ZnMnS2 [P-4m2]; r2SCAN; Debye mean of the sound speeds: 2.90 km/s; highest sound speed in any direction: 5.55 km/s; lowest sound speed in any direction: 2.02 km/s; acoustic impedance of a polycrystal: 19.6 MRayl; least lattice thermal conductivity at 300 K by Cahill's model: 0.71 W/(m K)
CsRb5BaSi8O20 [Pm, no. 6]; r2SCAN; Debye mean of the sound speeds: 2.61 km/s; highest sound speed in any direction: 5.22 km/s; lowest sound speed in any direction: 1.78 km/s; acoustic impedance of a polycrystal: 14.7 MRayl; least lattice thermal conductivity at 300 K by Cahill's model: 0.70 W/(m K)
CrIr2V3O12 [Imm2]; r2SCAN+U; Debye mean of the sound speeds: 3.36 km/s; highest sound speed in any direction: 6.33 km/s; lowest sound speed in any direction: 2.58 km/s; acoustic impedance of a polycrystal: 33.1 MRayl; least lattice thermal conductivity at 300 K by Cahill's model: 1.07 W/(m K)
LiCoSiO4 [P4122, no. 91]; r2SCAN+U; Debye mean of the sound speeds: 5.66 km/s; highest sound speed in any direction: 9.35 km/s; lowest sound speed in any direction: 4.30 km/s; acoustic impedance of a polycrystal: 38.7 MRayl; least lattice thermal conductivity at 300 K by Cahill's model: 1.70 W/(m K)
TlGeTe2 [P21/c, no. 14]; r2SCAN+rVV10; Debye mean of the sound speeds: 1.28 km/s; highest sound speed in any direction: 2.42 km/s; lowest sound speed in any direction: 0.69 km/s; acoustic impedance of a polycrystal: 13.7 MRayl; least lattice thermal conductivity at 300 K by Cahill's model: 0.23 W/(m K)
Cu7MgGe8O24 [P2/m, no. 10]; r2SCAN; Debye mean of the sound speeds: 2.37 km/s; highest sound speed in any direction: 8.14 km/s; lowest sound speed in any direction: 1.30 km/s; acoustic impedance of a polycrystal: 20.5 MRayl; least lattice thermal conductivity at 300 K by Cahill's model: 0.88 W/(m K)
Be6Al4Si8C11N4 [P3m1, no. 156]; r2SCAN+rVV10; Debye mean of the sound speeds: 8.40 km/s; highest sound speed in any direction: 13.04 km/s; lowest sound speed in any direction: 6.89 km/s; acoustic impedance of a polycrystal: 37.7 MRayl; least lattice thermal conductivity at 300 K by Cahill's model: 1.77 W/(m K)
SrCaB12O8N8 [C2]; r2SCAN; Debye mean of the sound speeds: 3.58 km/s; highest sound speed in any direction: 14.51 km/s; lowest sound speed in any direction: 2.15 km/s; acoustic impedance of a polycrystal: 20.9 MRayl; least lattice thermal conductivity at 300 K by Cahill's model: 1.46 W/(m K)
CuAu2O4 [I41/a]; r2SCAN+U; Debye mean of the sound speeds: 1.65 km/s; highest sound speed in any direction: 5.41 km/s; lowest sound speed in any direction: 1.06 km/s; acoustic impedance of a polycrystal: 26.1 MRayl; least lattice thermal conductivity at 300 K by Cahill's model: 0.57 W/(m K)
ThMgAsN [P4/nmm, no. 129]; r2SCAN; Debye mean of the sound speeds: 2.59 km/s; highest sound speed in any direction: 5.17 km/s; lowest sound speed in any direction: 1.80 km/s; acoustic impedance of a polycrystal: 30.7 MRayl; least lattice thermal conductivity at 300 K by Cahill's model: 0.65 W/(m K)
PbBiMnO4 [P21/c, no. 14]; r2SCAN+U; Debye mean of the sound speeds: 1.73 km/s; highest sound speed in any direction: 4.00 km/s; lowest sound speed in any direction: 0.81 km/s; acoustic impedance of a polycrystal: 23.9 MRayl; least lattice thermal conductivity at 300 K by Cahill's model: 0.52 W/(m K)
Be3SeS2 [Cmc21, no. 36]; r2SCAN; Debye mean of the sound speeds: 5.05 km/s; highest sound speed in any direction: 8.29 km/s; lowest sound speed in any direction: 4.20 km/s; acoustic impedance of a polycrystal: 23.3 MRayl; least lattice thermal conductivity at 300 K by Cahill's model: 1.21 W/(m K)